With GGA-PBEsol, we obtain for Ti3W3Ge2Si (space group P-62m) a computed band gap Eg of 0.00 eV. Calculations on ordered BaSn0.5Ge0.5 (space group Amm2) ((001) plane strained biaxially by +1.5%) with HSE yield a computed band gap Eg of 0.00 eV. Calculations on Hf3PtSe8 (hafnium platinum selenide) (space group P-3m1) ((0001) plane strained biaxially by +1.6%) with HSE06+D3(BJ) yield a computed band gap Eg of 0.37 eV. With optB88-vdW, we obtain for IrSi2 (iridium silicide) (space group Pnnm) a computed band gap Eg of 0.00 eV.